Computed values

When fourfold vacancy beside La in HfO2 at Δμ(O) = −2.4 eV is calculated with r²SCAN (Freysoldt), the thermal ionization energy of the first trapped electron is 1.83 eV and the effective electron correlation energy U is 0.667 eV.